Ca4F2O3 in No. 12 | DFT (r2SCAN) | lattice constant a 11.38 Å | lattice constant b 3.371 Å | lattice constant c 8.600 Å | density 2.977 g/cm³ | mean distance to the nearest neighbour 2.315 Å | β of the conventional cell 123.7 °
As2GaIn2Sb in No. 164 | DFT (r2SCAN) | lattice constant a 3.967 Å | lattice constant c 10.25 Å | density 6.785 g/cm³ | mean distance to the nearest neighbour 2.806 Å | shortest distance from Sb to its first shell of neighbours 3.077 Å | longest distance from Sb to its first shell of neighbours 3.077 Å
WCo in Pmma, -0.75% biaxial strain in the (001) plane | DFT (r2SCAN) | lattice constant a 4.231 Å | lattice constant b 2.621 Å | lattice constant c 4.579 Å | density 15.88 g/cm³ | mean distance to the nearest neighbour 2.573 Å | shortest distance from W to its first shell of neighbours 2.573 Å
PdSnF6 in R-3, +1.5% biaxial strain in the (0001) plane | DFT (r2SCAN) (remark: doubtful: two programs disagree under PBEsol) | lattice constant a 5.354 Å